Simulation summary

When a Ga atom (bonded to 4 O; 2.85 Å from the defect) at an O vacancy holding one H (charge +1; as H on metal; the missing O was bonded to 1 Ga and 2 Zn; nearest metals Zn at 1.8 Å, Ga at 1.8 Å, Ga at 2.8 Å, Zn at 2.9 Å and Zn at 3.4 Å) in non-crystalline In–Ga–Zn oxide with [In]:[Ga]:[Zn] = 1:3:6 is calculated with r²SCAN (remark: such values missed their lab check; a learned potential made the glass), the ⁷¹Ga QCC (C_Q) is 12.6 MHz and the quadrupole asymmetry parameter η is 0.36.
We ran PBEsol on a 6-atom Re cluster on θ-TaN(0001) with a full layer of NH in the sites of the next N (before reaction with the surface) (remark: the same calculation in r2SCAN+rVV10 missed its lab check; a lower flat form between the capping groups may have been missed; rests on an intact structure that is metastable against reacting with the surface; an idealized termination) and found that its energy of the heaped or upright form relative to the flat-lying form is -7.24 eV.
We ran harmonic transition-state theory on r2SCAN+rVV10//rev-vdW-DF2 on the reaction Ni(acac)2* → Ni(CH3C(O)CHC(CH2)O)(acac)* + H* on Ni/Si-terminated NiSi(111) precovered with 2.6 N(CH3)2 per nm² (1.54 nm² cell, acac: acetylacetonate) (remark: the same calculation in rev-vdW-DF2 missed its lab check on clean surfaces' barriers; the layer rearranges into a higher form than its reference, and a lower one may exist; an adsorbed state may be short-lived; a lower path, on which other bonds change too, may exist; only an estimate, as no saddle converged; may be too fast, as any rise to the separated fragments isn't counted) and found that its lg(k_fwd/s⁻¹) at 200 °C is 0.8, its lg(k_fwd/s⁻¹) at 300 °C is 2.9 and its lg(k_fwd/s⁻¹) at 400 °C is 4.5.
We ran r²SCAN on [1-210] symmetric tilt grain boundary with (10-16) boundary plane in hcp Ti (remark: not checked against measurements) and found that its ideal brittle fracture energy of the perfect lattice on the GB planes is 4.27 J m⁻².